{"formula": "trigonal InCu2ScO4", "sg": "P-3m1, No. 164", "xc": "MACE-MPA-0 (machine-learned potential)", "remark": "without LO-TO splitting", "top zone-centre optical mode [1/cm]": 679}